{"formula": "aqueous species WO3(C2H4NO2)2²⁻", "case": "octahedral, singlet, ligand bound by 2 amine N and 1 carboxyl O; ligand, in any protonation state: glycinate", "xc": "B3LYP-D4/C-PCM with 12 explicit outer waters", "average W–O bond distance for coordinated carboxy groups [Å]": 2.153, "average bond distance between W and the amine N of the ligand [Å]": 2.343, "⟨r(W–O_oxo)⟩ [Å]": 1.778, "count of donated hydrogen bonds to outer-sphere water": 2, "H-bond count with outer waters (solute as acceptor)": 9}